Within LDA, Ti4SiO in #10 is found to have a volume per atom of 13 Å^3/atom.
Within r2SCAN, Li2SiS3 in #36 (at p = 8 GPa) is found to have a lowest optical phonon frequency at Γ (imaginary shown as negative) of 83.06 1/cm, an orientationally averaged electronic relative permittivity εr,∞ of 4.398 and a n∞ (orientational average) of 2.097.
Within AM05, ScLaZnIn in F-43m is found to have a formation energy per atom of -0.4 eV/atom.
Cs5AuI4 in #139 was studied in PBEsol, where its mh* (harmonic average over directions) equals 1.255 m0, its Hill shear modulus equals 4.44 GPa, its aggregate Young's modulus Y (VRH) equals 11.58 GPa, its c11 equals 15.76 GPa and its c12 equals 11.57 GPa.